First-principles data

At the optB88-vdW level, rhombohedral Sb2Te3 (R-3m) shows an E_form of -0.1 eV/atom. Measurements on it find a formation enthalpy of -56.5 kJ/mol, or -0.117 eV/atom (rhombohedral, 298 K). According to r²SCAN+rVV10, trigonal RbY₂₁Ni₁₄Si₁₄Cl₁₄ (#147) has an E_form of -1.4 eV/atom.